First-principles data

hybrid DFT (HSE06) gives SrZrSe3 (Pnma) a birefringence at 248 nm from the HSE06 band structure of 0.199 and a HSE06 refractive index at 248 nm of 2.56.